First-principles data

gaseous Ga(CF3)3, name: tris(trifluoromethyl)gallium
functional: binary-encounter-Bethe (BEB) theory on G0W0 levels//ωB97X-D3(BJ)
remark: not checked against measurements
electron impact energy at maximum σ_ion: 118 eV

amorphous indium gallium oxide with an atomic In:Ga ratio of 1:1, metal with a share of the trapped electrons at an O vacancy (charge 0)
functional: LAK on r²SCAN geometries
remark: such values missed their lab check, which had only other elements; a learned potential made the glass; some sites may ionize in a larger cell; some sites aren't minima in HSE06; some sites include a lasting rearrangement of the glass
average magnitude of C_Q = e²qQ/h for ¹¹⁵In over 31 sites where the species is In: 260 MHz
magnitude of the ¹¹⁵In NQCC C_Q, lowest of 31 In-occupied sites: 65 MHz
¹¹⁵In nuclear quadrupole coupling constant C_Q (absolute value, maximum over 31 indium sites): 422 MHz
site-to-site variation in the absolute ¹¹⁵In quadrupole coupling constant C_Q (1σ, 31 indium sites): 84 MHz
mean absolute nuclear quadrupole coupling constant C_Q of indium-115 across the 4 sites with 3 bonded oxygen neighbours: 287 MHz
mean absolute nuclear quadrupole coupling constant C_Q of indium-115 across the 20 sites with 4 bonded oxygen neighbours: 274 MHz